Computed values

transition-state theory on r²SCAN+rVV10 run on porous OSG low-k dielectric (SiCOH) with Si:CH3 = 3:2 (represented by Si₂₇C₁₈O₄₅H₅₄), one Cl2 molecule, one amorphous cell, at the diffusion path's bottleneck, nearest atom 2.77 Å from its center in the gas-free matrix, minimum penetrant–matrix distance Cl–H 2.62 Å (remark: not checked against measurements; the glass is a bond-switching model; may hold only below about 10^4 Pa; for the intact gas, which may also react with the glass; a lower path may be missing; the top is approximate, as no saddle converged; uncertain by an order of magnitude or more; a real film may be far more permeable) finished: base-10 logarithm of the gas permeability of that cell in mol/(m·s·Pa) at 25 °C in the dilute limit = -11.0
transition-state theory on r²SCAN+rVV10 run on amorphous SiO₂ (densified), one NO molecule, one supercell's bottleneck, ring window of 8 Si + 8 O atoms, centered 2.05 Å from the nearest atom of the guest-free host, minimum contact distance d(O–O) = 2.46 Å (remark: not checked against measurements; the glass is a bond-switching model; the search can miss sites where the gas takes an electron or reacts; uncertain by an order of magnitude or more; a real film may be far more permeable) finished: base-10 logarithm of the gas permeability of that cell in mol/(m·s·Pa) at 25 °C in the dilute limit = -43.0, base-10 logarithm of the gas permeability of that cell in mol/(m·s·Pa) at 200 °C in the dilute limit = -32.9, base-10 logarithm of the gas permeability of that cell in mol/(m·s·Pa) at 400 °C in the dilute limit = -27.8, base-10 logarithm of the gas permeability of that cell in mol/(m·s·Pa) at 900 °C in the dilute limit = -22.5
transition-state theory on r²SCAN+rVV10 run on a-SiOCN containing 11 at.% H (Si₄₀O₄₀N₁₈C₁₀H₁₄ cell), one triplet O2 molecule, bottleneck in one amorphous cell, ringed by 7 Si, 2 N and 5 O atoms, centred 1.73 Å from the closest atom of the unperturbed matrix, shortest contact d(O–O) = 2.37 Å (remark: not checked against measurements; the glass is a bond-switching model; the search can miss sites where the gas takes an electron or reacts; uncertain by an order of magnitude or more; a real film may be far more permeable) finished: base-10 logarithm of the gas permeability of that cell in mol/(m·s·Pa) at 25 °C in the dilute limit = -43.0, base-10 logarithm of the gas permeability of that cell in mol/(m·s·Pa) at 200 °C in the dilute limit = -32.9, base-10 logarithm of the gas permeability of that cell in mol/(m·s·Pa) at 400 °C in the dilute limit = -27.8